| compound | case | method | remark | chain tilt angle from the surface normal [°] |
|---|---|---|---|---|
| bare Ru(10-10) surface | ordered monolayer of the amine C12H27N (R-NH2 → RNH2*, R = dodecyl), molecular coverage 4.36 nm⁻², 1 per periodic cell | rev-vdW-DF2 | this kind of calculation missed its lab check; such tilts were far too large | 39 |
| adsorbate-free β-phase Ga$_2$O$_3$(010) | ordered monolayer of the carboxylic acid C9H18O2 (R-COOH → RCOO* + H*, R = octyl, H* on a surface anion), molecular coverage 1.46 nm⁻², 1 per periodic cell | rev-vdW-DF2 | this kind of calculation missed its lab check; such tilts were far too large | 93 |
| clean NiAl(110) | ordered monolayer of the sulfonic acid C4H10O3S (R-SO3H → RSO3* + ½ H2, R = butyl), molecular coverage 4.33 nm⁻², 1 per periodic cell | rev-vdW-DF2 | this kind of calculation missed its lab check; such tilts were far too large | 33 |
| clean Ta-terminated θ-TaN(0001) | ordered monolayer of the thiol C8H18S (R-SH → RS* + ½ H2, R = octyl), molecular coverage 4.48 nm⁻², 1 per periodic cell | rev-vdW-DF2 | this kind of calculation missed its lab check; such tilts were far too large | 42 |
| bare Al(111) surface | ordered monolayer of the phosphonic acid C6H6F9O3P (R-PO(OH)2 → RPO3H* + ½ H2, R = 1H,1H,2H,2H-perfluorohexyl), molecular coverage 2.9 nm⁻², 1 per periodic cell | rev-vdW-DF2 | this kind of calculation missed its lab check; such tilts were far too large | 51 |
| bare rutile SnO$_2$(110) | ordered monolayer of the carboxylic acid C12H24O2 (R-COOH → RCOO* + H*, R = undecyl, H* on a surface anion), molecular coverage 2.33 nm⁻², 1 per periodic cell | rev-vdW-DF2 | this kind of calculation missed its lab check; sensitive to the slab's thickness; such tilts were far too large | 67 |
| clean TiC(100) | ordered monolayer of the carboxylic acid C5H10O2 (R-COOH → RCOO* + ½ H2, R = butyl), molecular coverage 3.57 nm⁻², 1 per periodic cell | rev-vdW-DF2 | this kind of calculation missed its lab check; such tilts were far too large | 67 |
| bare Pt(111) | ordered monolayer of the carboxylic acid C12H24O2 (R-COOH → RCOO* + ½ H2, R = undecyl), 3.75 molecules per nm², 1 per cell | rev-vdW-DF2 | this kind of calculation missed its lab check; such tilts were far too large | 48 |
| bare monoclinic ZrO2(001) | ordered monolayer of the alcohol C10H5F17O (R-OH → RO* + H*, R = 1H,1H,2H,2H-perfluorodecyl, H* on a surface anion), 1.86 molecules per nm², 1 per cell | rev-vdW-DF2 | this kind of calculation missed its lab check; such tilts were far too large; the reference surface relaxed to a lower form | 67 |
| bare Ag(111) surface | ordered monolayer of the amine C12H27N (R-NH2 → RNH2*, R = dodecyl), molecular coverage 4.63 nm⁻², 1 per periodic cell | rev-vdW-DF2 | this kind of calculation missed its lab check; such tilts were far too large | 37 |
| bare Ni(111) surface | ordered monolayer of the carboxylic acid C7HF5O2 (R-COOH → RCOO* + ½ H2, R = pentafluorophenyl), molecular coverage 2.75 nm⁻², 1 per periodic cell | rev-vdW-DF2 | this kind of calculation missed its lab check; such tilts were far too large | 6 |
| bare AlN(10-10) | ordered monolayer of the thiol C6H5F9S (R-SH → RS* + H*, R = 1H,1H,2H,2H-perfluorohexyl, H* on a surface anion), 3.24 molecules per nm², 1 per cell | rev-vdW-DF2 | this kind of calculation missed its lab check; such tilts were far too large | 42 |
| clean wurtzite ZnO(10-10) | ordered monolayer of the alcohol C12H26O (R-OH → RO* + H*, R = dodecyl, H* on a surface anion), molecular coverage 2.98 nm⁻², 1 per periodic cell | rev-vdW-DF2 | this kind of calculation missed its lab check; such tilts were far too large | 59 |
| bare RuAl(110) | ordered monolayer of the thiol C11H25NS (R-SH → RS* + ½ H2, R = 11-aminoundecyl), 3.99 molecules per nm², 1 per cell | rev-vdW-DF2 | this kind of calculation missed its lab check; r2SCAN+rVV10's magnetism here may be an artefact; such tilts were far too large | 45 |
| bare Rh(111) surface | ordered monolayer of the phosphonic acid C11H25O4P (R-PO(OH)2 → RPO3H* + ½ H2, R = 11-hydroxyundecyl), molecular coverage 4.02 nm⁻², 1 per periodic cell | rev-vdW-DF2 | this kind of calculation missed its lab check; such tilts were far too large | 47 |
| bare Cu(100) | ordered monolayer of the carboxylic acid C13H23F3O2 (R-COOH → RCOO* + ½ H2, R = 12,12,12-trifluorododecyl), 3.94 molecules per nm², 1 per cell | rev-vdW-DF2 | this kind of calculation missed its lab check; such tilts were far too large | 46 |
| bare Au(111) surface | ordered monolayer of the alcohol C10H5F17O (R-OH → RO* + ½ H2, R = 1H,1H,2H,2H-perfluorodecyl), molecular coverage 2.75 nm⁻², 1 per periodic cell | rev-vdW-DF2 | this kind of calculation missed its lab check; such tilts were far too large; without the herringbone reconstruction | 48 |
| bare tetragonal SrTiO3(001), SrO-ended | ordered monolayer of the amine C8H19N (R-NH2 → RNH2*, R = octyl), molecular coverage 3.3 nm⁻², 1 per periodic cell | rev-vdW-DF2 | this kind of calculation missed its lab check; such tilts were far too large | 56 |